{"compound": "GaAlP2", "space_group": "R3m, No. 160", "method": "GLLB-SC", "electron effective mass [m_e]": 0.28}
{"compound": "Ba2ZnBiSb", "space_group": "Ima2, No. 46", "system": "+2.4% (100) biaxial strain", "method": "LDA", "electron effective mass [m_e]": 0.70}
{"compound": "SnCP2H5I3", "space_group": "Amm2, No. 38", "method": "PBE+D3(BJ)", "electron effective mass [m_e]": 0.28}
{"compound": "In2GaAlO6", "space_group": "P-6m2", "system": "+2% biaxial strain in the (11-20) plane", "method": "rSCAN", "electron effective mass [m_e]": 0.25}
{"compound": "MgZn2Se3", "space_group": "Imm2", "system": "+4.5% uniaxial strain along [001]", "method": "r2SCAN", "electron effective mass [m_e]": 0.15}
{"compound": "YSc2AlN4", "space_group": "I-4m2, No. 119", "method": "PBE", "electron effective mass [m_e]": 0.24}
{"compound": "SrCaMoWO8", "space_group": "I-4", "system": "+1% biaxial strain in the (001) plane", "method": "PBE", "remark": "doubtful", "electron effective mass [m_e]": 3.01}
{"compound": "BaPbHf2O6", "space_group": "Pm", "method": "PBE", "electron effective mass [m_e]": 0.82}
{"compound": "AlBN2", "space_group": "P3m1, No. 156", "system": "-1.5% (0001) biaxial strain", "method": "GLLB-SC", "remark": "doubtful", "electron effective mass [m_e]": 1.07}
{"compound": "lutetium sesquisulfide", "space_group": "R-3c, No. 167", "method": "PBEsol", "remark": "doubtful", "electron effective mass [m_e]": 0.84}
{"compound": "PbTi2SnO6", "space_group": "P4/mmm", "method": "r2SCAN", "remark": "doubtful", "electron effective mass [m_e]": 0.71}
{"compound": "TaNb2VO10", "space_group": "Pm, No. 6", "system": "ε = +1.5% along [100], all other strain components zero", "method": "r2SCAN+D3(BJ)", "remark": "doubtful", "electron effective mass [m_e]": 1.48}